Calculated properties

Within DFT-PBEsol, Ru₂ZnAl₃ in P4/mmm is found to have an energy of formation of -0.52 eV per atom.
Within SevenNet-l3i5 (machine-learned potential), Ti₃Ni₄Ge₂SnSi in Imm2 is found to have an energy of formation of -0.57 eV per atom.
Within DFT-PBEsol, CrMnFeNi5 in Immm (remark: doubtful) is found to have an energy of formation of -0.05 eV per atom.
Zr₂Ru₃NiGe₃ in Amm2 was studied in DFT-PBEsol, where its energy of formation equals -0.54 eV per atom.
Within DFT-PBEsol, NaFeO6I in P312 is found to have an energy of formation of -1.01 eV per atom.
Within DFT-PBEsol, V2MnSi6 in C222 is found to have an energy of formation of -0.53 eV per atom.
Within BLYP, PtCu₂Al₂ in P3m1 (remark: doubtful: it includes the strain energy of another functional's geometry) is found to have an energy of formation of -0.50 eV per atom.
ordered Hg₀.₄Zn₀.₆Se₀.₄S₀.₄Te₀.₂ in Pm was studied in OFR2 (remark: doubtful: it includes the strain energy of another functional's geometry), where its energy of formation equals -0.47 eV per atom.
A two-dimensional structure of Hf₂ZrSe₄Te₂ in Cm (1L) was studied in r2SCAN+D3(BJ), where its energy of formation equals -1.29 eV per atom.
Pd6AgGa2 in Fmmm was studied in MACE-MPA-0 (machine-learned potential), where its energy of formation equals -0.40 eV per atom.
ordered Zr₀.₅Ti₀.₅B₂ in P6/mmm was studied in GAM (remark: doubtful: it includes the strain energy of another functional's geometry), where its energy of formation equals -0.98 eV per atom.
Within DFT (LDA), SrFeRhAs₂ in I4̄m2 (remark: doubtful: it includes the strain energy of another functional's geometry) is found to have an energy of formation of -0.68 eV per atom.
fergusonite LuNbO₄ in C2/c was studied in SevenNet-l3i5 (machine-learned potential), where its energy of formation equals -3.12 eV per atom.
Within r2SCAN+SOC, Nb₆WRh in I4/mmm (remark: doubtful: it includes the strain energy of another functional's geometry) is found to have an energy of formation of -0.14 eV per atom.
Within DFT (LDA), KNaZnSe₂ in C2/c (remark: doubtful: it includes the strain energy of another functional's geometry) is found to have an energy of formation of -0.97 eV per atom.
TaPd₂ in Immm was studied in rev-vdW-DF2 (remark: doubtful: it includes the strain energy of another functional's geometry), where its energy of formation equals -0.49 eV per atom.
Within DFT (LDA), MgHgS2 in Cm (remark: doubtful: it includes the strain energy of another functional's geometry) is found to have an energy of formation of -0.87 eV per atom.
Hf₄TiMoSi₄ in P4/m was studied in DFT-PBEsol, where its energy of formation equals -0.85 eV per atom.
Within DFT (LDA), ordered Cd₀.₅Zn₀.₅S in P4̄m2 (remark: doubtful: it includes the strain energy of another functional's geometry) is found to have an energy of formation of -0.77 eV per atom.
LaYCu2S2Te2 in Pc was studied in vdW-DF3-opt1, where its energy of formation equals -1.32 eV per atom.
Ga₃AlN₃As in Pm was studied in PET-OMAD-S (machine-learned potential), where its energy of formation equals -0.45 eV per atom.
Within PET-OMAD-S (machine-learned potential), RbBeI₃ in C2/m is found to have an energy of formation of -1.09 eV per atom.
Zn₃STeSe in Cc was studied in AM05 (remark: doubtful: it includes the strain energy of another functional's geometry), where its energy of formation equals -0.58 eV per atom.
Within WC, VWSn in I4/mmm (remark: doubtful: it includes the strain energy of another functional's geometry) is found to have an energy of formation of -0.02 eV per atom.
Mg₂Pd₆B in Fm3̄m was studied in DFT-HSE06 (remark: doubtful: it includes the strain energy of another functional's geometry), where its energy of formation equals -0.76 eV per atom.
Within r2SCAN+D3(BJ), ordered W₀.₄Mo₀.₆S₀.₄Se₁.₆ in Cm is found to have an energy of formation of -0.76 eV per atom.
Within OFR2, CaTi₂Ir₃ in P4/mmm (remark: doubtful: it includes the strain energy of another functional's geometry) is found to have an energy of formation of -0.77 eV per atom.
Within SevenNet-0 (machine-learned potential), CrRh₂ in Cmcm (remark: doubtful: it relaxed to a cell whose proportions differ from the given one's by over 8%) is found to have an energy of formation of -0.10 eV per atom.
SiO₂ in P2₁/c was studied in DFT (LDA) (remark: doubtful: it includes the strain energy of another functional's geometry), where its energy of formation equals -3.10 eV per atom. In the lab, SiO2 (quartz, P3121) shows a formation enthalpy of -914.4 kJ/mol (298 K).
ordered Zn₀.₅Cd₀.₂₅Hg₀.₂₅Te in I4̄2m was studied in DFT-PBEsol, where its energy of formation equals -0.32 eV per atom.
Within DFT-HSE06, CuAg₃Cd₂Ge₂S₄Se₄ in C2 is found to have an energy of formation of -0.43 eV per atom.
Within DFT-r2SCAN, Hf₃Ru₂Ni in P4/mmm is found to have an energy of formation of -0.68 eV per atom.